Calculated properties

RuZrLiSb (No. 216) by SevenNet-0+D3(BJ) (machine-learned potential) → enthalpy of formation -0.53 eV atom⁻¹
Mo5V3 (No. 229) by PET-OMAD-S (machine-learned potential) → aggregate compressional wave velocity V_P 5.952 km/s, S-wave velocity of the polycrystalline material 2.791 km/s, Debye temperature from elastic wave velocities 384.7 K
Mg5C (R-3m) by optPBE-vdW → density of states N(E) averaged over approximately E_F ± 0.2 eV 0.489 states/eV per atom
Ag6Al (C2/m) by DFT (PBEsol) → Debye temperature from elastic wave velocities 244.5 K
MoVNb2 (No. 225) by MACE-MPA-0 (machine-learned potential) → mean atomic volume 16.5 Å3/atom
TiAg (Pmma), -2.4% biaxial strain in the (010) plane by EAM (force field) → E_strained − E_unstrained 10.93 meV atom⁻¹, mean biaxial stress (tension positive) -3.937 GPa
Al2Ga2InP5 (No. 119), cell parameters taken from InGa2Al2As5 by hybrid DFT (HSE06) → calculated direct gap E_g,dir 1.813 eV
ScAuO2 (P63/mmc) by DFT (PBEsol) → mean atomic volume 13.5 Å3/atom
Pt3SnGe2 (No. 191) by PET-OMat-S (machine-learned potential) (remark: doubtful: it relaxed to a cell whose proportions differ from the given one's by over 8%) → lowest Γ-point phonon frequency excluding acoustic modes (imaginary reported as negative) -45.41 cm⁻¹
ReRhCoSi (F-43m) by MACE-MPA-0 (machine-learned potential) (remark: without LO-TO splitting) → ω_max(Γ) 188 cm⁻¹
SiGe3S4Se4 (No. 1) by PET-OMAD-S+D3(BJ) (machine-learned potential) → mean atomic volume 22.9 Å3/atom
In2Al2PAs3 (No. 12) by AM05 → density of states N(E) averaged over approximately E_F ± 0.4 eV 0.430 states/eV per atom